{"compound": "symmetric [1-210]-tilt grain boundary on (10-11) in hcp Ru", "system": "0 K tensile test along the boundary normal without Poisson contraction, 28-site bicrystal, smallest width 2.7 Å, boundary separation 14 Å, cutoff energy 450 eV, strain referenced to the pristine bicrystal length, tensile positive", "method": "DFT-PBEsol", "stress along the loading direction at 0% strain [GPa]": 0.0, "stress along the loading direction at 3% strain [GPa]": 16.5, "stress along the loading direction at 6% strain [GPa]": 28.9, "stress along the loading direction at 9% strain [GPa]": 37.6, "stress along the loading direction at 12% strain [GPa]": 41.8, "stress along the loading direction at 12.75% strain [GPa]": 42.2}
{"compound": "the Σ3 (111)[1-10] symmetric tilt grain boundary in CsCl-type RuAl", "system": "pulled along its normal at 0 K with the lateral lattice held, 28-site bicrystal 4.2 Å across at its narrowest with boundaries 12 Å apart, 450 eV cutoff, strain counted from the clean bicrystal's length, tension positive", "method": "DFT-PBEsol", "stress along the loading direction at 0% strain [GPa]": 0.7, "stress along the loading direction at 3% strain [GPa]": 9.9, "stress along the loading direction at 6% strain [GPa]": 16.9, "stress along the loading direction at 9% strain [GPa]": 22.2, "stress along the loading direction at 12% strain [GPa]": 26.1, "stress along the loading direction at 15% strain [GPa]": 28.7}
{"compound": "TaN (WC-type), defect-free bulk", "system": "mode I loading normal to (0001) at 0 K, fixed cross-section, no shear, slip suppressed by the minimum cell size, tension positive", "method": "DFT (r2SCAN)", "stress along the loading direction at 33.75% strain [GPa]": 115.0, "stress along the loading direction at 34.5% strain [GPa]": 114.7, "stress along the loading direction at 36% strain [GPa]": 113.8, "stress along the loading direction at 39% strain [GPa]": 110.3, "stress along the loading direction at 42% strain [GPa]": 105.5}
{"compound": "Σ3 (111)[1-10] symmetric tilt grain boundary in fluorite NiSi2", "system": "0 K tensile test along the boundary normal without Poisson contraction, 30-site bicrystal, smallest width 3.8 Å, boundary separation 16 Å, cutoff energy 450 eV, strain referenced to the pristine bicrystal length, tensile positive", "method": "DFT-PBEsol", "stress along the loading direction at 0% strain [GPa]": 0.3, "stress along the loading direction at 3% strain [GPa]": 6.9, "stress along the loading direction at 6% strain [GPa]": 11.8, "stress along the loading direction at 9% strain [GPa]": 13.9}
{"compound": "fcc Cu Σ5(210)[001] STGB (Al on a host site at the boundary)", "system": "GB coverage of one Al atom per 0.14 nm², uniaxial strain along the GB normal at 0 K with no lateral strain, 30-site bicrystal supercell, shortest dimension 3.6 Å, 12 Å between GBs, zero strain at the solute-free bicrystal length, positive in tension", "method": "DFT (r2SCAN)", "remark": "not fully relaxed", "stress along the loading direction at 23.25% strain [GPa]": 13.2, "stress along the loading direction at 24% strain [GPa]": 13.0}
{"compound": "the (101)[010] symmetric tilt grain boundary in C11b MoSi2", "system": "pulled along its normal at 0 K with the lateral lattice held, 30-site bicrystal 3.2 Å across at its narrowest with boundaries 15 Å apart, 450 eV cutoff, strain counted from the clean bicrystal's length, tension positive", "method": "DFT-PBEsol", "stress along the loading direction at 0% strain [GPa]": 0.4, "stress along the loading direction at 3% strain [GPa]": 12.3, "stress along the loading direction at 6% strain [GPa]": 22.1, "stress along the loading direction at 9% strain [GPa]": 29.7, "stress along the loading direction at 12% strain [GPa]": 35.3, "stress along the loading direction at 15% strain [GPa]": 38.6}
{"compound": "Σ9 (221)[1-10] symmetric tilt grain boundary in face-centred cubic Al with Bi replacing Al at the boundary", "system": "GB coverage of one Bi atom per 0.48 nm², uniaxial strain along the GB normal at 0 K with no lateral strain, 80-site bicrystal supercell, shortest dimension 5.6 Å, 14 Å between GBs, zero strain at the solute-free bicrystal length, positive in tension", "method": "DFT-PBEsol", "remark": "a rearranged structure's, as it has already given way in part", "stress along the loading direction at 6% strain [GPa]": 3.0, "stress along the loading direction at 9% strain [GPa]": 5.2, "stress along the loading direction at 12% strain [GPa]": 6.6, "stress along the loading direction at 15% strain [GPa]": 7.5, "stress along the loading direction at 16.5% strain [GPa]": 8.1, "stress along the loading direction at 17.25% strain [GPa]": 8.3}
{"compound": "Zr substituting for Ni at the Σ5 (210)[001] symmetric tilt grain boundary in CsCl-type NiAl", "system": "GB coverage of one Zr atom per 0.37 nm², uniaxial strain along the GB normal at 0 K with no lateral strain, 88-site bicrystal supercell, shortest dimension 5.7 Å, 14 Å between GBs, zero strain at the solute-free bicrystal length, positive in tension", "method": "DFT-PBEsol", "stress along the loading direction at 0% strain [GPa]": -6.9, "stress along the loading direction at 3% strain [GPa]": -0.1, "stress along the loading direction at 6% strain [GPa]": 4.9, "stress along the loading direction at 9% strain [GPa]": 9.5}
{"compound": "perfect crystal of C11b WSi2", "system": "mode I loading normal to (112) at 0 K, fixed cross-section, no shear, slip suppressed by the minimum cell size, tension positive", "method": "RPBE", "stress along the loading direction at 15.75% strain [GPa]": 32.5, "stress along the loading direction at 16.5% strain [GPa]": 32.2, "stress along the loading direction at 18% strain [GPa]": 31.3, "stress along the loading direction at 21% strain [GPa]": 28.6, "stress along the loading direction at 24% strain [GPa]": 26.2}
{"compound": "Σ9 (221)[1-10] symmetric tilt grain boundary in face-centred cubic Au with Tl replacing Au at the boundary", "system": "GB coverage of one Tl atom per 0.51 nm², uniaxial strain along the GB normal at 0 K with no lateral strain, 76-site bicrystal supercell, shortest dimension 5.8 Å, 13 Å between GBs, zero strain at the solute-free bicrystal length, positive in tension", "method": "DFT-PBEsol", "remark": "not fully relaxed", "stress along the loading direction at 12% strain [GPa]": 7.6, "stress along the loading direction at 15% strain [GPa]": 6.9, "stress along the loading direction at 18% strain [GPa]": 6.8}